Calculated properties

β-trisilicon tetranitride, hafnium–vacancy defect pair (Hf(Si)–V(N)), N site with 3 Si ligands, mean bond length 1.73 Å, net spin moment 0 μB when the charge is -1 and 1 μB when it is -2, metastable geometry at charge -2; HISS (remark: such values missed their lab check); emission linewidth at 0 K for hole capture by the -2 charge state: 0.52 eV
diamond cubic Si (space group Fd-3m), Au on Si's site next to Se on Si's site, charge 0, spin 1/2, about Cs symmetry; HSE06 (remark: sensitive to the k-mesh); total spin population on the Au atoms: 0.20 electrons; total spin population on the Se atoms: 0.01 electrons; total spin population on the Si atoms: 0.79 electrons
amorphous HfO2 on monolayer WS2, Hf atom (bonded to 5 O at 1.97 to 2.11 Å; 3.2 Å from the defect's centre; 2.1 Å into the amorphous HfO2 from the interface) at an O dangling bond (backed by one Hf) (charge +1; 2.5 Å into the amorphous HfO2 from the interface) in a stack; r2SCAN ΔSCF on HSE06+D3(BJ) geometries (remark: atoms' shifts narrowly missed their lab check; one small model of the interface; atoms move off their sites; the frozen core made Hf's shifts 21% too large in test molecules); Hf 4f BE shift (reference: mean peak position inside the amorphous HfO2, defect absent): -0.13 eV
trimolybdenum silicide (space group Pm-3n), silver interstitial migration; PBEsol on r2SCAN geometries (remark: not checked against measurements); barrier to long-range 3D migration: 1.12 eV; solution energy at the highest saddle point, relative to bulk Ag: 9.07 eV; energy of the true interstitial relative to the lowest-energy configuration, in which it occupies a host site: 0.00 eV; activation energy for migration as a true interstitial, with no stop on a host atom's site: 1.31 eV
a regular La-O bond near the interface of amorphous La2O3 on amorphous SiO2, 0.1 Å into the amorphous SiO2 from interface 1, total charge 0, reaction: La-O + H2O → La-OH + H-O; r2SCAN + transition-state theory with a kT/h prefactor (remark: one path at one site in one model; the bonds that change differ from those named; an end point may not be fully relaxed; not checked against measurements); base-10 logarithm of the zero-point-corrected forward rate in s⁻¹ at 125 °C: -21.3; base-10 logarithm of the zero-point-corrected forward rate in s⁻¹ at 400 °C: -7.1; common logarithm of the zero-point-corrected back-reaction rate in s⁻¹ at 125 °C: 11.0; common logarithm of the zero-point-corrected back-reaction rate in s⁻¹ at 400 °C: 12.0
α-cristobalite SiO2(101) with 4.9 single silanols per nm², band of the bend of OH bonded to Hf and Si (mixed with the Si-O stretch of OH bonded to Si; bend of OH bonded to Si; 2 modes per cell) at the reacting site before the step Hf-O-H* + Hf(NMe2)4 → Hf-O-Hf(NMe2)3* + HNMe2 (earlier: HfCl4 binds at O-H and loses Cl as HCl, then H2O replaces the grafted group's Cl with OH, releasing HCl (three times)), 1.6 nm² cell; r2SCAN+rVV10 (remark: such values missed their lab check in r2SCAN+rVV10); min. harmonic freq. in the band: 996 1/cm; maximum harmonic wavenumber among the band's modes: 1015 1/cm; harmonic IR band position for out-of-plane polarization: 996 1/cm; IR frequency in the harmonic approximation, with the E-field along the surface: 1005 1/cm
α-aluminum(III) oxide (space group R-3c), fluorine–nitrogen defect pair (F(O)–N(O)), charge +1, spin 1/2, about C1 symmetry, nucleus: Al with 5 O at 1.82 to 2.03 Å and 1 N at 2.10 Å, 2.1 Å from the atom with the most spin; HSE06 (remark: the isotropic part lacks core polarization); smallest-magnitude principal value of the ²⁷Al hyperfine tensor: 3.19 MHz; intermediate-magnitude principal value of the ²⁷Al hyperfine tensor: 3.32 MHz; principal ²⁷Al hyperfine coupling of largest magnitude: 16.6 MHz
In-Ga-Zn oxide (amorphous, 4:2:3 metal atomic ratio), O atom (bonded to 2 In and 2 Zn; 3.34 Å from the defect) at an O vacancy with one H 2.2 Å away (charge -1; as H on metal; the missing O was bonded to 2 In and 2 Ga; the metals nearest to the vacant site are In at 1.5 Å, Zn at 1.7 Å, In at 2.3 Å, Ga at 2.8 Å and Ga at 3.7 Å); r2SCAN (remark: not checked against measurements; a learned potential made the glass; metals trap two of the electrons, and in HSE06 such forms are almost never as stable as charge +1; without the cell's charged background, about 0.2 eV higher per unit of positive charge; with the core hole its sign may differ); initial-state O 1s core-level binding energy shift relative to the O average in the defect-free film: 0.40 eV; O 1s BE shift (initial state only, same atom, defective minus pristine): 0.36 eV